First-principles data

When the aqueous cleavage of the Si-Si bond of Si(AsH2)(SiH3)(OH)-SiH3 (a cluster model of silicon with arsenic) by HF (3 further explicit waters, etchant at 1 mol/L, associative path) is calculated with r2SCAN-D4/SMD//B3LYP-D4 (remark: this method missed its lab check), the Gibbs free energy barrier at 25 °C (largest rise from the reactants or any preceding minimum) is 97.0 kJ mol⁻¹ and the common logarithm of the transition-state theory (TST) rate per bond per second in 1 molar etchant at 25 °C is -4.2.
When the aqueous cleavage of the Si-O bond of Si(OH)2(O⁻)-OSiH3 (a cluster model of SiO2 in an alkali) by water (helped by H3PO4) (3 further explicit waters, etchant at 1 mol/L, an alternative to the lowest path found, associative path) is calculated with LC-ωPBE-D3(BJ)/SMD//B3LYP-D4 (remark: this method missed its lab check), the Gibbs free energy barrier at 25 °C (largest rise from the reactants or any preceding minimum) is 58.8 kJ mol⁻¹.
We ran ωB97M-V/C-PCM//B3LYP-D4 on AcOOH-mediated oxidation of the silicon model compound SiH$_2$(OH)–SiH$_2$OH at its Si–Si bond in water (3 further explicit waters, etchant at 1 mol/L, an alternative to the lowest path found, one-step oxidation) (remark: this method missed its lab check) and found that its Gibbs free energy barrier at 25 °C (largest rise from the reactants or any preceding minimum) is 82.0 kJ mol⁻¹.
We ran PBE0-D3(BJ)/SMD//B3LYP-D4 on aqueous-phase H$_2$O$_2$ oxidation of the Si-H bond in Si(OH)$_3$-H (3 further explicit waters, etchant at 1 mol/L, multistep oxidation) (remark: this method missed its lab check) and found that its Gibbs free energy barrier at 25 °C (largest rise from the reactants or any preceding minimum) is 104.2 kJ mol⁻¹ and its common logarithm of the transition-state theory (TST) rate per bond per second in 1 molar etchant at 25 °C is -5.5.
We ran LC-ωPBE-D3(BJ)/SMD//B3LYP-D4 on the wet-etch step in which aqueous F⁻ breaks the Si-Ge bond of the SiGe cluster model SiHF$_2$-GeH$_3$ (3 further explicit waters, etchant at 1 mol/L, an alternative to the lowest path found, associative path) (remark: this method missed its lab check; rough, as a constrained structure stands in for a saddle; ωB97M-V's barriers for Ge and SiGe are far above those from measured etch rates) and found that its Gibbs free energy barrier at 25 °C (largest rise from the reactants or any preceding minimum) is 66.5 kJ mol⁻¹.
When Si-H bond oxidation by ClO⁻ in water (Si cluster model SiH(SiH$_3$)$_2$-H) (3 further explicit waters, etchant at 1 mol/L, multistep oxidation) is calculated with ωB97M-V/SMD//B3LYP-D4 (remark: this method missed its lab check), the Gibbs free energy barrier at 25 °C (largest rise from the reactants or any preceding minimum) is 99.3 kJ mol⁻¹, the common logarithm of the transition-state theory (TST) rate per bond per second in 1 molar etchant at 25 °C is -4.6 and the log10 of the bimolecular Eyring rate constant per bond (L mol⁻¹ s⁻¹, 25 °C, dilute limit) is -4.6.
We ran ωB97M-V/C-PCM//B3LYP-D4 on the aqueous cleavage of the Si-H bond of Si(SiH3)(CH3)(OH)-H (a cluster model of silicon with carbon) by OH⁻ (3 further explicit waters, etchant at 1 mol/L, associative path) (remark: this method missed its lab check) and found that its Gibbs free energy barrier at 25 °C (largest rise from the reactants or any preceding minimum) is 52.1 kJ mol⁻¹ and its common logarithm of the transition-state theory (TST) rate per bond per second in 1 molar etchant at 25 °C is 3.7.
When the aqueous-phase oxidation by the HO$_2$⁻ anion of the Si-Si bond in SiF$_2$-Si on a silicon (100) surface modeled by an edge of a ten-atom silicon cage with H termination (3 further explicit waters, etchant at 1 mol/L, an alternative to the lowest path found, multistep oxidation) is calculated with ωB97M-V/C-PCM//B3LYP-D4 (remark: this method missed its lab check; rough, as a constrained structure stands in for a saddle), the Gibbs free energy barrier at 25 °C (largest rise from the reactants or any preceding minimum) is 41.1 kJ mol⁻¹.
When aqueous-phase rupture of the Si–O linkage by H2O in aluminum silicate modeled as the cluster Si(OH)$_3$-OAl(OH)$_2$(H$_2$O) (3 further explicit waters, in pure water, associative path) is calculated with ωB97M-V/C-PCM//B3LYP-D4 (remark: this method missed its lab check; the metal has fewer neighbors than in many solids, so may react far more easily than its film; the metal may hold too few waters; forms with a further bridge, which can be much lower, were left out), the Gibbs free energy barrier at 25 °C (largest rise from the reactants or any preceding minimum) is 84.4 kJ mol⁻¹ and the decadic logarithm of the Eyring–Polanyi rate per bond in s⁻¹ at 25 °C in neat water is -2.0.
When the cleavage by aqueous OH⁻ of the Si–N bond in the hydrogen-rich nitride or polysilazane cluster model SiH(NH$_2$)$_2$-NHSiH$_3$ (3 further explicit waters, etchant at 1 mol/L, associative path) is calculated with LC-ωPBE-D3(BJ)/SMD//B3LYP-D4 (remark: this method missed its lab check; ωB97M-V's Si-N barriers are far below those from measured etch rates), the Gibbs free energy barrier at 25 °C (largest rise from the reactants or any preceding minimum) is 60.1 kJ mol⁻¹ and the common logarithm of the transition-state theory (TST) rate per bond per second in 1 molar etchant at 25 °C is 2.3.
We ran LC-ωPBE-D3(BJ)/SMD//B3LYP-D4 on the [B(OH)F$_2$-OSiH$_3$]⁻ + HF$_2$⁻ reaction (B–O bond cleavage, aqueous, cluster model of borosilicate glass) (3 further explicit waters, etchant at 1 mol/L, an alternative to the lowest path found, dissociative path) (remark: this method missed its lab check; continuum solvation is poor at so high a charge) and found that its Gibbs free energy barrier at 25 °C (largest rise from the reactants or any preceding minimum) is 106.2 kJ mol⁻¹.
We ran ωB97M-V/C-PCM//B3LYP-D4 on the combined attack of HF and H$_3$O⁺ on Si(OH)F$_2$-OH with Si–O bond breaking in aqueous medium (3 further explicit waters, etchant at 1 mol/L, its parts already together, an alternative to the lowest path found, associative path) (remark: this method missed its lab check) and found that its Gibbs free energy barrier at 25 °C (largest rise from the reactants or any preceding minimum) is 56.3 kJ mol⁻¹.
When the aqueous cleavage of the In-O bond of [In(OH)3-OSi(OH)3]⁻ (a cluster model of a silicate of In) by water (3 further explicit waters, in pure water, hydrolysis) is calculated with ωB97M-V/SMD//B3LYP-D4 (remark: this method missed its lab check; the metal has fewer neighbors than in many solids, so may react far more easily than its film; the metal may hold too few waters; ωB97M-V's barriers on metals are below measured ones; forms with a further bridge, which can be much lower, were left out), the Gibbs free energy barrier at 25 °C (largest rise from the reactants or any preceding minimum) is 23.3 kJ mol⁻¹ and the decadic logarithm of the Eyring–Polanyi rate per bond in s⁻¹ at 25 °C in neat water is 8.7.
When F⁻-induced Si–Si bond scission in the silicon model cluster SiH$_2$(OH)–Si(SiH$_3$)$_3$ in water (3 further explicit waters, etchant at 1 mol/L, associative path) is calculated with LC-ωPBE-D3(BJ)/SMD//B3LYP-D4 (remark: this method missed its lab check; B3LYP-D4 and ωB97M-V disagree, so the saddle may be misplaced), the Gibbs free energy barrier at 25 °C (largest rise from the reactants or any preceding minimum) is 64.9 kJ mol⁻¹ and the common logarithm of the transition-state theory (TST) rate per bond per second in 1 molar etchant at 25 °C is 1.4.
We ran LC-ωPBE-D3(BJ)/SMD//B3LYP-D4 on the aqueous cleavage of the Hf-O bond of Hf(OH)3-OAl(OH)2(H2O) (a cluster model of doped or mixed HfO2) by H2O2 (keeping its O-O bond) (3 further explicit waters, etchant at 1 mol/L, a path on which the metal first binds the new group) (remark: this method missed its lab check; the metal has fewer neighbors than in many solids, so may react far more easily than its film; the metal may hold too few waters; ωB97M-V's barriers on metals are below measured ones; forms with a further bridge, which can be much lower, were left out) and found that its Gibbs free energy barrier at 25 °C (largest rise from the reactants or any preceding minimum) is 49.6 kJ mol⁻¹ and its common logarithm of the transition-state theory (TST) rate per bond per second in 1 molar etchant at 25 °C is 4.1.
When the reaction in which peracetic acid oxidizes the Ge–Si bond of the SiGe model cluster GeH$_2$(SiH$_3$)–SiH$_3$ in water (3 further explicit waters, etchant at 1 mol/L, one-step oxidation) is calculated with ωB97M-V/C-PCM//B3LYP-D4 (remark: this method missed its lab check; ωB97M-V's barriers for Ge and SiGe are far above those from measured etch rates), the Gibbs free energy barrier at 25 °C (largest rise from the reactants or any preceding minimum) is 125.3 kJ mol⁻¹ and the common logarithm of the transition-state theory (TST) rate per bond per second in 1 molar etchant at 25 °C is -9.2.
When the wet-etch reaction in which HCl in water breaks the Si-Si bond of silicon modeled as a SiH$_2$(SiH$_3$)-SiH$_3$ cluster (3 further explicit waters, etchant at 1 mol/L, its parts already together, direct path with no adduct) is calculated with ωB97M-V/C-PCM//B3LYP-D4 (remark: this method missed its lab check), the Gibbs free energy barrier at 25 °C (largest rise from the reactants or any preceding minimum) is 131.1 kJ mol⁻¹ and the log10 k (Eyring, per bond, k in s⁻¹, 25 °C, 1 M preassociated etchant) is -10.2.
When the aqueous cleavage of the Si-O bond of SiF3-OSi(OSiH3)3 (a cluster model of SiO2) by HF with H3O⁺ (3 further explicit waters, etchant at 1 mol/L, its parts already together, an alternative to the lowest path found, associative path) is calculated with LC-ωPBE-D3(BJ)/SMD//B3LYP-D4 (remark: this method missed its lab check), the Gibbs free energy barrier at 25 °C (largest rise from the reactants or any preceding minimum) is 51.1 kJ mol⁻¹.
When Si–O bond hydrolysis of Si(OH)$_3$-OH in water (3 further explicit waters, in pure water, an alternative to the lowest path found, associative path) is calculated with r2SCAN-D4/SMD//B3LYP-D4 (remark: this method missed its lab check), the Gibbs free energy barrier at 25 °C (largest rise from the reactants or any preceding minimum) is 80.0 kJ mol⁻¹.
When hydrolysis of the Si–Si bond in the SiGe cluster model Si(GeH$_3$)(SiH$_3$)(OH)-SiH$_3$ in aqueous solution (3 further explicit waters, in pure water, an alternative to the lowest path found, associative path) is calculated with ωB97M-V/C-PCM//B3LYP-D4 (remark: this method missed its lab check), the Gibbs free energy barrier at 25 °C (largest rise from the reactants or any preceding minimum) is 119.4 kJ mol⁻¹.
When the aqueous cleavage of the Si-Si bond of Si(OSiH3)(SiH3)2-SiH3 (a cluster model of silicon under its native oxide) by water (3 further explicit waters, in pure water, an alternative to the lowest path found, associative path) is calculated with r2SCAN-D4/SMD//B3LYP-D4 (remark: this method missed its lab check), the Gibbs free energy barrier at 25 °C (largest rise from the reactants or any preceding minimum) is 113.9 kJ mol⁻¹.
We ran ωB97M-V/SMD//B3LYP-D4 on the aqueous cleavage of the Si-Ge bond of Si(OSiH3)2(GeH3)-GeH3 (a cluster model of SiGe under its native oxide) by water (3 further explicit waters, in pure water, direct path with no adduct) (remark: this method missed its lab check; ωB97M-V's barriers for Ge and SiGe are far above those from measured etch rates) and found that its Gibbs free energy barrier at 25 °C (largest rise from the reactants or any preceding minimum) is 71.8 kJ mol⁻¹ and its decadic logarithm of the Eyring–Polanyi rate per bond in s⁻¹ at 25 °C in neat water is 0.2.
When the aqueous cleavage of the Si-Si bond of Si(SiH3)2(OH)-SiH3 (a cluster model of silicon) by HF (2 further explicit waters, etchant at 1 mol/L, associative path) is calculated with LC-ωPBE-D3(BJ)/SMD//B3LYP-D4 (remark: this method missed its lab check), the Gibbs free energy barrier at 25 °C (largest rise from the reactants or any preceding minimum) is 124.7 kJ mol⁻¹ and the common logarithm of the transition-state theory (TST) rate per bond per second in 1 molar etchant at 25 °C is -9.1.
When the aqueous cleavage of the Si-O bond of SiF2-O in the ring SiF2O(SiH2O)2 (a cluster model of strained SiO2) by HF with H3O⁺ (3 further explicit waters, etchant at 1 mol/L, its parts already together, associative path) is calculated with LC-ωPBE-D3(BJ)/SMD//B3LYP-D4 (remark: this method missed its lab check), the Gibbs free energy barrier at 25 °C (largest rise from the reactants or any preceding minimum) is 65.7 kJ mol⁻¹ and the log10 k (Eyring, per bond, k in s⁻¹, 25 °C, 1 M preassociated etchant) is 1.3.
We ran LC-ωPBE-D3(BJ)/SMD//B3LYP-D4 on the aqueous oxidation of the Si-Si bond of SiH2(OH)-SiH2PH2 (a cluster model of phosphorus-doped silicon) by HO2⁻ (3 further explicit waters, etchant at 1 mol/L, multistep oxidation) (remark: this method missed its lab check) and found that its Gibbs free energy barrier at 25 °C (largest rise from the reactants or any preceding minimum) is 48.8 kJ mol⁻¹ and its common logarithm of the transition-state theory (TST) rate per bond per second in 1 molar etchant at 25 °C is 4.2.
We ran ωB97M-V/C-PCM//B3LYP-D4 on aqueous-phase Si–N bond breaking by HF in silicon nitride modeled by the Si(NH$_2$)$_2$(OH)-NHSiH$_3$ cluster (3 further explicit waters, etchant at 1 mol/L, associative path) (remark: this method missed its lab check; probably overstates the barrier, as another protonated group would leave first; ωB97M-V's Si-N barriers are far below those from measured etch rates) and found that its Gibbs free energy barrier at 25 °C (largest rise from the reactants or any preceding minimum) is 63.7 kJ mol⁻¹ and its common logarithm of the transition-state theory (TST) rate per bond per second in 1 molar etchant at 25 °C is 1.6.
We ran r2SCAN-D4/SMD//B3LYP-D4 on the aqueous reaction of water with Si(OH)$_3$-NHSiH$_3$ (a model cluster for silicon nitride) that breaks the Si–N bond with the help of H$_2$PO$_4$⁻ (3 further explicit waters, etchant at 1 mol/L, an alternative to the lowest path found, associative path) (remark: this method missed its lab check; ωB97M-V's Si-N barriers are far below those from measured etch rates) and found that its Gibbs free energy barrier at 25 °C (largest rise from the reactants or any preceding minimum) is 53.0 kJ mol⁻¹.
When the aqueous cleavage of the Ge-S bond of Ge(OH)3-SGeH3 (a cluster model of sulfur-passivated germanium) by OH⁻ (3 further explicit waters, etchant at 1 mol/L, associative path) is calculated with ωB97M-V/C-PCM//B3LYP-D4 (remark: this method missed its lab check), the Gibbs free energy barrier at 25 °C (largest rise from the reactants or any preceding minimum) is 37.0 kJ mol⁻¹ and the common logarithm of the transition-state theory (TST) rate per bond per second in 1 molar etchant at 25 °C is 6.3.
When water attack on the SiN_x model cluster Si(NH$_2$)(OH)$_2$-N(SiH$_3$)$_2$ in the aqueous phase with rupture of the Si–N bond (3 further explicit waters, in pure water, associative path) is calculated with ωB97M-V/SMD//B3LYP-D4 (remark: this method missed its lab check; ωB97M-V's Si-N barriers are far below those from measured etch rates), the Gibbs free energy barrier at 25 °C (largest rise from the reactants or any preceding minimum) is 64.9 kJ mol⁻¹ and the decadic logarithm of the Eyring–Polanyi rate per bond in s⁻¹ at 25 °C in neat water is 1.4.
When Ta–O bond cleavage in TaO(OH)$_2$-OTaO(OH)$_2$ (Ta$_2$O$_5$ cluster model) by HO$_2$⁻ in aqueous solution with the anion's O–O bond left intact (3 further explicit waters, etchant at 1 mol/L, a path on which the metal first binds the new group) is calculated with r2SCAN-D4/SMD//B3LYP-D4 (remark: this method missed its lab check; rough, as its top isn't a saddle; the metal has fewer neighbors than in many solids, so may react far more easily than its film; the metal may hold too few waters; ωB97M-V's barriers on metals are below measured ones; forms with a further bridge, which can be much lower, were left out), the maximum Gibbs energy rise from the reactants or any on- or off-path minimum to a later transition state at 25 °C is 67.5 kJ mol⁻¹ and the common logarithm of the transition-state theory (TST) rate per bond per second in 1 molar etchant at 25 °C is 1.0.
When Si(CH$_3$)$_2$(OH)–CH$_3$ + H$_3$O⁺(aq) (Si–C acid hydrolysis, low-k OSG cluster model) (3 further explicit waters, etchant at 1 mol/L, an alternative to the lowest path found, direct path with no adduct) is calculated with r2SCAN-D4/SMD//B3LYP-D4 (remark: this method missed its lab check; probably too high, as the hydronium must stay beside the bond), the Gibbs free energy barrier at 25 °C (largest rise from the reactants or any preceding minimum) is 148.9 kJ mol⁻¹.
When the H$_2$O$_2$-induced oxidation in water of the Ga–Sb linkage in a GaCl$_2$(H$_2$O)–SbH$_2$ cluster representing GaSb (3 further explicit waters, etchant at 1 mol/L, an alternative to the lowest path found, one-step oxidation) is calculated with ωB97M-V/SMD//B3LYP-D4 (remark: this method missed its lab check; probably too high, as this functional overestimates saddles with a long O-O bond; the metal has fewer neighbors than in many solids, so may react far more easily than its film; the metal may hold too few waters; ωB97M-V's barriers on metals are below measured ones), the Gibbs free energy barrier at 25 °C (largest rise from the reactants or any preceding minimum) is 115.8 kJ mol⁻¹.